Relaxed structures from a DFT study of interstitial F at the Si core of the 90° Shockley partial in SiC (F-43m)

They can include metastable forms and reference structures, such as a clean host or a free molecule. Learned potentials proposed many of the starting structures, and made any amorphous part.

The defect in the dipole's cell (C288FSi288, charge -3), relaxed in r2SCAN:
577
Lattice="15.0888 -15.1411 0.0158 16.9147 15.1411 -0.0209 0 0 12.3218" pbc="T T T"
C 12.052 -10.417 0.009
C 8.445 -7.89 0.022
C 15.643 -5.366 0.003
C 20.923 -5.378 0.003
Si 22.693 -4.783 0.02
Si 6.605 -4.698 0.017
C 22.75 -2.899 0.023
C 27.842 -2.919 0.007
C 6.523 -2.807 0.025
Si 2.865 -2.2 0.015
Si 14.038 -2.2 0.001
C 2.612 -0.31 0.027
C 14.319 -0.316 0.008
Si 0.81 0.32 0.001
Si 6.056 0.354 0.001
C 16.292 2.213 -0.002
C 27.265 2.156 0.005
Si 18.089 2.842 -0.005
Si 29.04 2.831 -0.007
Si 12.837 2.895 -0.003
C 18.161 4.736 0.001
C 23.552 4.682 0.03
C 12.873 4.765 0.004
Si 25.352 5.331 0.007
Si 14.636 5.374 0.001
Si 19.954 5.355 0.005
C 9.339 7.243 -0.005
C 14.637 7.255 0.005
C 19.969 7.254 0.003
Si 11.103 7.85 0.018
Si 16.402 7.885 0
Si 21.759 7.888 0.008
C 11.079 9.714 0.047
C 16.36 9.774 -0.003
C 21.73 9.789 -0.001
Si 12.825 10.353 0.005
Si 18.125 10.407 -0.005
C 18.019 12.297 -0.01
Si 14.467 12.906 -0.017
Si 10.937 0.495 0.13
Si 23.54 2.758 0.065
Si 24.517 -2.323 0.17
C 25.056 -0.499 0.605
Si 8.829 0.499 1.144
C 26.59 -0.495 1.316
C 9.412 -2.735 1.443
C 13.05 -12.937 1.545
Si 14.813 -12.294 1.548
C 14.736 -10.407 1.546
C 20.029 -10.364 1.524
Si 16.504 -9.769 1.544
C 11.129 -7.889 1.546
C 16.488 -7.886 1.543
C 21.772 -7.878 1.534
Si 12.927 -7.251 1.547
Si 23.543 -7.292 1.548
Si 18.257 -7.246 1.54
C 12.966 -5.355 1.545
C 18.288 -5.368 1.541
Si 9.371 -4.66 1.507
Si 14.77 -4.728 1.543
Si 20.06 -4.748 1.544
C 20.148 -2.867 1.538
C 14.884 -2.841 1.546
Si 11.343 -2.152 1.521
Si 16.697 -2.203 1.539
C 22.174 -0.38 1.49
C 16.95 -0.318 1.527
Si 18.767 0.313 1.497
Si 30.172 0.312 1.51
C 3.259 2.229 1.528
C 13.659 2.22 1.539
C 18.97 2.203 1.528
C 8.455 2.318 1.455
Si 15.437 2.847 1.539
Si 20.797 2.807 1.533
Si 4.983 2.905 1.508
Si 10.208 2.943 1.52
C 15.503 4.738 1.541
C 20.852 4.713 1.544
C 26.245 4.664 1.541
C 10.223 4.796 1.535
Si 6.695 5.406 1.501
Si 11.994 5.377 1.542
Si 17.282 5.367 1.54
C 17.293 7.261 1.541
Si 13.749 7.87 1.547
Si 19.075 7.891 1.541
C 13.712 9.748 1.549
C 19.04 9.788 1.537
Si 15.461 10.393 1.537
Si 20.823 10.432 1.538
C 15.366 12.28 1.525
Si 17.105 12.929 1.526
C 16.884 14.821 1.516
Si 11.129 -9.802 1.551
Si 7.548 -7.231 1.561
C 23.538 -5.444 1.557
C 7.552 -5.301 1.553
Si 25.287 -4.838 1.624
C 3.821 -2.812 1.559
Si 21.918 -2.268 1.552
Si 26.961 -2.331 1.554
Si 5.615 -2.145 1.574
C 5.333 -0.256 1.601
C 11.772 -0.297 1.588
Si 3.482 0.341 1.557
Si 13.518 0.325 1.559
Si 26.265 2.729 1.553
Si 22.656 5.331 1.569
C 11.989 7.243 1.555
C 22.669 7.253 1.551
C 25.26 -2.995 1.714
C 24.384 2.108 1.657
Si 23.917 0.234 1.868
C 9.108 -0.274 2.868
Si 8.611 -2.103 3.016
C 29.275 -0.338 3.009
Si 21.339 0.272 3.019
Si 27.399 0.264 2.963
Si 7.581 2.952 3.002
C 7.579 4.808 3.034
C 15.713 -12.927 3.086
Si 17.465 -12.286 3.088
C 12.049 -10.424 3.088
C 17.393 -10.402 3.083
Si 13.832 -9.78 3.085
Si 19.148 -9.758 3.076
C 8.444 -7.886 3.098
C 13.821 -7.889 3.084
C 19.128 -7.886 3.079
Si 15.604 -7.254 3.082
Si 20.891 -7.27 3.077
Si 10.238 -7.228 3.083
C 15.643 -5.368 3.082
C 20.899 -5.413 3.083
C 10.259 -5.306 3.07
Si 22.663 -4.843 3.091
Si 12.082 -4.704 3.084
Si 17.427 -4.731 3.08
Si 6.658 -4.634 3.099
C 22.674 -3.017 3.088
C 27.845 -2.905 3.102
C 12.17 -2.807 3.092
C 17.537 -2.849 3.078
C 6.646 -2.668 3.096
Si 2.868 -2.198 3.092
Si 14.031 -2.193 3.088
Si 19.321 -2.22 3.076
C 2.621 -0.306 3.082
C 14.312 -0.312 3.11
C 19.553 -0.333 3.056
Si 0.822 0.322 3.068
Si 10.88 0.346 3.087
Si 16.115 0.319 3.084
C 11.024 2.24 3.055
C 16.296 2.212 3.077
C 21.663 2.16 3.096
C 27.241 2.161 3.065
C 5.821 2.358 3.059
Si 18.094 2.841 3.073
Si 29.029 2.82 3.059
Si 12.801 2.85 3.074
C 12.853 4.736 3.082
C 18.166 4.737 3.078
C 23.549 4.683 3.129
Si 25.352 5.33 3.087
Si 9.344 5.399 3.07
Si 14.626 5.36 3.081
Si 19.962 5.36 3.083
C 14.632 7.245 3.084
C 9.337 7.254 3.08
C 19.98 7.267 3.081
Si 11.107 7.845 3.101
Si 16.4 7.881 3.081
Si 21.774 7.907 3.087
C 11.088 9.699 3.128
C 16.359 9.771 3.077
C 21.764 9.831 3.079
Si 12.824 10.356 3.094
Si 18.125 10.406 3.076
C 18.022 12.297 3.065
Si 14.461 12.915 3.056
Si 6.017 0.504 3.198
Si 23.53 2.761 3.185
Si 24.352 -2.347 3.267
C 23.849 -0.515 3.729
Si 8.12 0.526 4.208
C 22.308 -0.5 4.404
C 26.734 -0.382 4.548
C 8.442 2.337 4.529
C 13.035 -12.94 4.62
Si 14.806 -12.299 4.625
C 14.732 -10.41 4.626
C 20.028 -10.361 4.625
Si 11.147 -9.779 4.629
Si 16.501 -9.771 4.623
C 11.138 -7.876 4.623
C 16.485 -7.887 4.623
C 21.775 -7.878 4.618
Si 18.254 -7.25 4.62
Si 23.544 -7.283 4.635
Si 7.547 -7.229 4.64
Si 12.932 -7.246 4.623
C 12.97 -5.355 4.62
C 18.283 -5.375 4.622
C 23.541 -5.428 4.643
C 7.552 -5.303 4.636
Si 20.054 -4.761 4.621
Si 9.368 -4.661 4.622
Si 14.773 -4.728 4.623
C 20.134 -2.89 4.619
C 3.804 -2.829 4.625
C 14.89 -2.845 4.621
C 9.411 -2.736 4.609
Si 21.9 -2.325 4.611
Si 26.956 -2.273 4.632
Si 11.302 -2.155 4.649
Si 16.698 -2.203 4.618
Si 5.581 -2.148 4.635
C 16.95 -0.319 4.619
Si 3.421 0.334 4.643
Si 13.449 0.335 4.643
Si 18.746 0.316 4.602
Si 30.15 0.309 4.568
C 3.253 2.231 4.618
C 13.648 2.221 4.618
C 18.958 2.208 4.616
Si 15.434 2.843 4.616
Si 20.778 2.822 4.621
Si 26.335 2.808 4.637
Si 4.98 2.911 4.614
Si 10.201 2.901 4.593
C 15.501 4.736 4.62
C 20.845 4.723 4.627
C 26.279 4.71 4.622
C 10.22 4.77 4.605
Si 22.649 5.344 4.649
Si 6.699 5.401 4.589
Si 11.989 5.368 4.624
Si 17.281 5.364 4.619
C 11.988 7.236 4.636
C 17.292 7.257 4.62
C 22.667 7.261 4.632
Si 13.749 7.864 4.626
Si 19.074 7.887 4.621
C 13.715 9.741 4.627
C 19.037 9.782 4.615
Si 15.462 10.395 4.616
Si 20.818 10.424 4.619
C 15.366 12.285 4.602
Si 17.108 12.931 4.603
C 16.881 14.823 4.579
Si 25.296 -4.827 4.683
C 25.275 -2.975 4.74
C 5.166 -0.279 4.667
C 11.588 -0.269 4.69
C 24.556 2.141 4.741
Si 24.986 0.26 4.953
C 7.863 -0.249 5.881
Si 21.511 0.262 6.049
Si 8.328 -2.121 6.085
C 19.641 -0.336 6.101
C 29.358 -0.34 6.125
Si 16.105 0.322 6.149
Si 27.565 0.264 6.081
C 21.693 2.16 6.137
C 5.875 2.261 6.137
C 11.082 2.348 6.147
Si 7.595 2.928 6.094
C 7.58 4.789 6.123
Si 9.347 5.384 6.146
C 18.025 12.298 6.146
Si 14.468 12.906 6.143
C 15.704 -12.927 6.167
Si 17.455 -12.281 6.168
C 12.052 -10.416 6.17
C 17.391 -10.395 6.164
Si 13.834 -9.776 6.168
Si 19.146 -9.741 6.159
C 8.443 -7.884 6.179
C 13.82 -7.885 6.166
C 19.133 -7.868 6.16
Si 15.604 -7.251 6.164
Si 20.902 -7.252 6.159
Si 10.239 -7.238 6.164
C 15.642 -5.366 6.164
C 20.923 -5.379 6.165
C 10.271 -5.332 6.151
Si 22.694 -4.784 6.181
Si 6.603 -4.69 6.178
Si 12.09 -4.712 6.161
Si 17.426 -4.73 6.162
C 22.75 -2.899 6.184
C 27.843 -2.919 6.168
C 6.521 -2.811 6.16
C 12.203 -2.824 6.159
C 17.538 -2.845 6.16
Si 2.877 -2.198 6.18
Si 14.037 -2.2 6.16
Si 19.332 -2.217 6.151
C 2.6 -0.307 6.182
C 14.31 -0.315 6.159
Si 0.805 0.32 6.159
Si 6.058 0.359 6.167
C 16.29 2.213 6.157
C 27.265 2.157 6.166
Si 18.087 2.842 6.154
Si 23.54 2.758 6.225
Si 29.041 2.831 6.154
Si 12.835 2.895 6.158
C 18.16 4.736 6.161
C 23.552 4.683 6.19
C 12.873 4.765 6.164
Si 25.351 5.335 6.166
Si 14.636 5.374 6.162
Si 19.954 5.355 6.166
C 9.339 7.242 6.156
C 14.638 7.255 6.166
C 19.969 7.255 6.164
Si 11.104 7.849 6.179
Si 16.403 7.886 6.161
Si 21.759 7.89 6.171
C 11.08 9.714 6.207
C 16.361 9.774 6.157
C 21.73 9.789 6.161
Si 12.825 10.353 6.166
Si 18.128 10.409 6.155
Si 24.517 -2.323 6.331
Si 10.932 0.496 6.301
C 25.056 -0.499 6.766
Si 8.843 0.486 7.331
C 26.591 -0.495 7.476
C 9.438 -2.741 7.604
C 8.457 2.312 7.619
C 13.049 -12.937 7.706
Si 14.812 -12.295 7.709
C 14.736 -10.407 7.707
C 20.029 -10.367 7.687
Si 11.129 -9.801 7.712
Si 16.503 -9.768 7.706
C 11.128 -7.888 7.708
C 16.488 -7.885 7.704
C 21.773 -7.881 7.695
Si 12.926 -7.25 7.708
Si 23.543 -7.294 7.709
Si 7.545 -7.227 7.722
Si 18.257 -7.246 7.701
C 12.965 -5.354 7.707
C 18.288 -5.368 7.702
C 23.539 -5.445 7.718
C 7.544 -5.302 7.719
Si 9.37 -4.654 7.674
Si 14.769 -4.727 7.704
Si 20.06 -4.749 7.704
C 20.147 -2.867 7.698
C 3.819 -2.815 7.718
C 14.882 -2.839 7.706
Si 21.918 -2.268 7.713
Si 26.962 -2.331 7.715
Si 11.341 -2.153 7.688
Si 16.695 -2.203 7.699
C 22.174 -0.38 7.65
C 16.947 -0.318 7.684
Si 3.459 0.349 7.714
Si 13.523 0.325 7.718
Si 18.765 0.312 7.656
Si 30.171 0.311 7.671
C 3.25 2.237 7.689
C 13.662 2.222 7.7
C 18.969 2.202 7.688
Si 26.265 2.73 7.713
Si 15.438 2.847 7.699
Si 20.796 2.806 7.693
Si 4.981 2.9 7.671
Si 10.211 2.939 7.684
C 15.503 4.738 7.702
C 20.851 4.71 7.704
C 26.244 4.665 7.7
C 10.224 4.794 7.696
Si 22.655 5.33 7.729
Si 6.696 5.401 7.663
Si 11.995 5.377 7.704
Si 17.281 5.365 7.701
C 11.99 7.243 7.716
C 22.667 7.248 7.712
C 17.291 7.259 7.701
Si 13.75 7.87 7.707
Si 19.072 7.888 7.703
C 13.712 9.748 7.709
C 19.036 9.784 7.698
Si 15.462 10.393 7.697
Si 20.82 10.431 7.701
C 15.367 12.279 7.685
Si 17.107 12.929 7.684
C 16.882 14.821 7.677
Si 25.287 -4.839 7.785
Si 5.642 -2.14 7.766
C 11.786 -0.295 7.751
C 5.264 -0.235 7.758
C 24.383 2.108 7.817
C 25.261 -2.995 7.875
F 7.427 -1.182 7.999
Si 23.917 0.234 8.028
Si 8.557 -2.062 9.141
C 9.221 -0.228 9.107
Si 27.399 0.265 9.124
C 15.711 -12.927 9.248
Si 17.462 -12.284 9.249
C 12.048 -10.424 9.249
C 17.392 -10.401 9.245
Si 13.831 -9.78 9.247
Si 19.148 -9.759 9.238
C 13.821 -7.889 9.246
C 19.128 -7.887 9.24
Si 15.603 -7.253 9.244
Si 20.891 -7.271 9.237
Si 10.236 -7.227 9.246
C 15.643 -5.367 9.243
C 20.899 -5.414 9.243
C 10.258 -5.307 9.233
Si 12.079 -4.702 9.248
Si 17.426 -4.73 9.241
C 22.674 -3.017 9.249
C 17.535 -2.848 9.239
Si 2.866 -2.202 9.247
Si 19.32 -2.22 9.236
C 2.61 -0.307 9.246
C 19.551 -0.333 9.216
C 29.276 -0.338 9.171
Si 0.819 0.321 9.232
Si 16.117 0.319 9.245
Si 21.338 0.271 9.179
C 16.297 2.211 9.238
C 27.241 2.162 9.225
C 11.044 2.258 9.222
C 5.823 2.354 9.225
Si 18.093 2.838 9.233
Si 29.029 2.82 9.22
Si 7.583 2.942 9.168
Si 12.811 2.86 9.237
C 12.858 4.742 9.243
C 18.163 4.733 9.239
C 7.58 4.802 9.197
Si 25.351 5.33 9.248
Si 9.345 5.397 9.231
Si 14.628 5.363 9.242
Si 19.957 5.352 9.243
C 14.632 7.246 9.245
C 9.337 7.253 9.241
C 19.97 7.253 9.242
Si 16.399 7.881 9.241
Si 21.76 7.89 9.248
C 16.357 9.77 9.238
C 21.737 9.792 9.241
Si 18.123 10.404 9.235
C 18.018 12.294 9.227
Si 14.462 12.915 9.217
C 8.442 -7.888 9.259
Si 22.663 -4.843 9.251
Si 6.622 -4.68 9.283
C 27.845 -2.905 9.263
C 6.552 -2.813 9.345
C 12.173 -2.806 9.257
Si 14.03 -2.191 9.25
C 14.319 -0.311 9.271
Si 10.934 0.369 9.274
C 21.662 2.159 9.257
Si 23.53 2.76 9.346
C 23.548 4.681 9.29
Si 11.107 7.845 9.262
C 11.088 9.699 9.289
Si 12.824 10.356 9.254
Si 24.352 -2.347 9.428
Si 6.011 0.495 9.356
C 23.848 -0.515 9.89
Si 8.14 0.512 10.394
C 22.308 -0.5 10.564
C 26.734 -0.382 10.709
Si 30.15 0.309 10.731
C 8.443 2.331 10.706
Si 6.698 5.4 10.749
C 16.882 14.823 10.745
C 13.035 -12.94 10.782
Si 14.806 -12.3 10.787
C 14.732 -10.411 10.788
C 20.028 -10.362 10.787
Si 11.147 -9.779 10.791
Si 16.501 -9.771 10.785
C 11.138 -7.877 10.784
C 16.485 -7.888 10.784
C 21.775 -7.879 10.778
Si 18.253 -7.25 10.781
Si 23.544 -7.283 10.796
Si 7.547 -7.239 10.806
Si 12.932 -7.246 10.784
C 12.971 -5.355 10.782
C 18.283 -5.374 10.782
C 23.541 -5.428 10.804
C 7.55 -5.326 10.808
Si 20.054 -4.761 10.781
Si 25.296 -4.827 10.844
Si 9.36 -4.653 10.778
Si 14.773 -4.728 10.784
C 20.133 -2.889 10.78
C 3.779 -2.84 10.799
C 14.89 -2.844 10.784
C 9.398 -2.727 10.764
Si 21.9 -2.325 10.771
Si 26.956 -2.273 10.793
Si 5.556 -2.188 10.805
Si 16.698 -2.203 10.78
Si 11.296 -2.149 10.808
C 5.167 -0.297 10.831
C 16.952 -0.319 10.782
Si 3.424 0.328 10.799
Si 13.469 0.335 10.813
Si 18.747 0.316 10.764
C 3.253 2.227 10.778
C 13.655 2.223 10.781
C 18.957 2.207 10.777
Si 15.437 2.844 10.778
Si 20.777 2.82 10.782
Si 26.335 2.808 10.798
Si 4.98 2.908 10.774
Si 10.204 2.903 10.755
C 15.501 4.736 10.782
C 20.844 4.72 10.789
C 26.279 4.709 10.784
C 10.22 4.772 10.768
Si 22.648 5.34 10.811
Si 11.99 5.369 10.785
Si 17.281 5.362 10.78
C 11.988 7.237 10.798
C 17.289 7.254 10.781
C 22.664 7.253 10.794
Si 13.749 7.865 10.787
Si 19.069 7.882 10.781
C 13.714 9.741 10.788
C 19.028 9.775 10.778
Si 15.461 10.394 10.777
Si 20.807 10.412 10.777
C 15.365 12.285 10.764
Si 17.107 12.93 10.763
C 25.275 -2.975 10.901
C 11.633 -0.266 10.866
C 24.556 2.141 10.903
Si 24.986 0.26 11.114
C 7.828 -0.279 12.111
Si 8.324 -2.138 12.239
Si 21.512 0.262 12.21
Si 27.564 0.264 12.242
C 15.706 -12.928 12.329
Si 17.458 -12.286 12.328
C 17.392 -10.398 12.325
Si 13.834 -9.776 12.329
Si 19.146 -9.74 12.318
C 13.821 -7.885 12.327
C 19.133 -7.868 12.321
Si 15.604 -7.251 12.325
Si 20.901 -7.25 12.319
Si 10.24 -7.238 12.325
C 10.271 -5.329 12.309
Si 12.09 -4.712 12.321
Si 17.427 -4.73 12.323
C 12.2 -2.825 12.319
C 17.539 -2.845 12.321
Si 19.332 -2.217 12.312
C 19.642 -0.336 12.263
C 29.358 -0.341 12.287
Si 16.11 0.322 12.315
C 21.693 2.16 12.299
C 5.875 2.256 12.298
C 11.082 2.347 12.311
Si 7.592 2.933 12.255
C 7.578 4.793 12.285
Si 9.346 5.386 12.306
